Simulation summary

NiAs-type FeS, at the lattice parameters of FeSe; DFT (PBEsol); magnetization M 1.29 μ_B/atom
alpha-WB, +1.6% biaxial strain parallel to (001); SCAN; density of states within about 0.2 eV of the Fermi energy 0.287 states/eV per atom
MgNiO2 (Fd-3m); DFT (PBE); magnetization M 0.50 μ_B/atom
Zr2Ga3Al3 (P-4m2); DFT (r2SCAN); calculated band gap 0.00 eV
PtNi3Ge2Si2 (Pm); DFT (PBE); unit cell dimension a 5.423 Å; b lattice parameter 3.472 Å; c 5.860 Å; density ρ 8.618 g/cm³; average nearest-neighbor distance 2.352 Å; β (conventional cell) 90.40 deg
SnPbSi14 (P-42m); DFT (PBEsol); V/N 21.8 A^3/atom
wurtzite MgTe (P63mc), +1.6% biaxial strain parallel to (11-20); HSE06@PBE; calculated smallest direct gap 2.953 eV; vs experiment: unstrained MgTe (β, wurtzite, P63mc): band gap = 3.49 eV (direct)
MnCoPd2 (Pmmm), +2.4% biaxial strain parallel to (100); PET-OMat-S (machine-learned potential); strain energy 13.31 meV atom⁻¹; mean in-plane stress (negative in compression) 6.162 GPa